crystal; symmetry; case; functional; remark; result
ScPtCoCu; Pmmm; -; r2SCAN meta-GGA; -; "density of states within about 0.2 eV of the Fermi level 0.489 states/eV per atom; mean Fermi velocity 3.741 10⁵ m/s; spin polarisation near the Fermi level -64.28 %; largest spin moment on one atom 1.438 μB"
BaAg2SbSi; I4mm; -; HSE06 hybrid DFT; -; density of states within about 0.2 eV of the Fermi level 0.218 states/eV per atom
Ca2IrNi3P4; P-4m2; 8 GPa; HISS+SOC; -; density of states within about 0.2 eV of the Fermi level 0.333 states/eV per atom
Co4CuRhAl2; Cmmm; -; r2SCAN meta-GGA; -; "density of states within about 0.2 eV of the Fermi level 0.521 states/eV per atom; spin polarisation near the Fermi level -34.31 %; largest spin moment on one atom 1.585 μB"
TiTaNbMo6; P312; +1.5% (0001) biaxial strain; DFT-LDA; -; density of states within about 0.2 eV of the Fermi level 0.749 states/eV per atom
ZrPt3Ge2Si2; Pm; -; r2SCAN meta-GGA; -; density of states within about 0.2 eV of the Fermi level 0.371 states/eV per atom
La3Pd2Ge2; Immm; -; HSE06 hybrid DFT; -; density of states within about 0.2 eV of the Fermi level 0.593 states/eV per atom
Ag9Cu; P4/m; -; MVS; -; density of states within about 0.2 eV of the Fermi level 0.263 states/eV per atom
Fe2Co3PdNi2; Cmmm; -; HSE06 hybrid DFT; -; "density of states within about 0.2 eV of the Fermi level 0.303 states/eV per atom; spin polarisation near the Fermi level -31.91 %; largest spin moment on one atom 3.326 μB"
MgCd; R-3m; -; DFT (PBEsol); -; "density of states within about 0.2 eV of the Fermi level 0.379 states/eV per atom; mean Fermi velocity 12.25 10⁵ m/s; shear modulus (Hill average) 16.03 GPa; Young's modulus (Hill average) 43.23 GPa; energy relative to the Pmma structure 60.75 meV/atom; Poisson's ratio (Hill average) 0.349"
V2Rh3Pt; Cmmm; [010]–[001] shear strain: +4.5%; MS-B86bl; -; density of states within about 0.2 eV of the Fermi level 0.924 states/eV per atom
iron selenide; P6_3/mmc; -; MN15-L; -; "density of states within about 0.2 eV of the Fermi level 0.917 states/eV per atom; mean Fermi velocity 2.729 10⁵ m/s; spin polarisation near the Fermi level -42.99 %; largest spin moment on one atom 3.219 μB"
InAl3N3Sb; Cm; -; r2SCAN+D4+SOC; -; density of states within about 0.2 eV of the Fermi level 0.196 states/eV per atom
Y3CoAl3Si2; P-62m; -; r2SCAN+rVV10; -; density of states within about 0.2 eV of the Fermi level 0.261 states/eV per atom
CaTi2In4; I4/mmm; -; optB86b-vdW+SOC; -; density of states within about 0.2 eV of the Fermi level 0.929 states/eV per atom
PtNi2Ge4; R-3m; -1.2% (0001) biaxial strain; DFT (PBEsol); -; "density of states within about 0.2 eV of the Fermi level 0.343 states/eV per atom; energy relative to the unstrained cell 4.005 meV/atom; mean in-plane stress, positive in tension -3.438 GPa"
HfAg; P4/nmm; -; r2SCAN meta-GGA; -; "density of states within about 0.2 eV of the Fermi level 0.525 states/eV per atom; mean Fermi velocity 4.800 10⁵ m/s"
CeIrAl4Sn2; P4/mmm; -; PBEsol+SOC; doubtful: the average over energy may be far from the value at the Fermi level itself, and can even change the other way; density of states within about 0.2 eV of the Fermi level 1.329 states/eV per atom
Ni2AuAgIn2; Amm2; -; revTPSS; -; density of states within about 0.2 eV of the Fermi level 0.474 states/eV per atom
CaScMn2Ge2; P-3m1; -; optB86b-vdW+SOC; -; "density of states within about 0.2 eV of the Fermi level 0.791 states/eV per atom; largest spin moment on one atom 3.177 μB; largest orbital moment on one atom, in size 0.041 μB"
CoNi5; P4/mmm; +1% (001) biaxial strain; r2SCAN meta-GGA; -; "density of states within about 0.2 eV of the Fermi level 1.103 states/eV per atom; spin polarisation near the Fermi level -76.55 %; largest spin moment on one atom 1.950 μB; energy relative to the unstrained cell 1.773 meV/atom; mean in-plane stress, positive in tension 2.831 GPa"
Rh4Zn3Sn; I4/mmm; -; HSE06 hybrid DFT; -; density of states within about 0.2 eV of the Fermi level 0.254 states/eV per atom
Mo4WAl; C2/m; +2% biaxial (001) strain at constant perpendicular cell length; r2SCAN meta-GGA; -; "density of states within about 0.2 eV of the Fermi level 0.540 states/eV per atom; mean in-plane stress, positive in tension 10.46 GPa"
LaB4C4; P-6m2; +1.2% (0001) biaxial strain; r2SCAN meta-GGA; -; "density of states within about 0.2 eV of the Fermi level 0.419 states/eV per atom; energy relative to the unstrained cell 6.152 meV/atom; mean in-plane stress, positive in tension 6.205 GPa"